## gas-phase release of a singly charged hydrogen cation from N<sub>2</sub>H<sub>4</sub>⁺ to form N<sub>2</sub>H<sub>3</sub>, parent molecule: hydrazine
ωB97M-V//ωB97X-D3(BJ) results
remark: not checked against measurements
dissociation energy at 0 K: 9.02 eV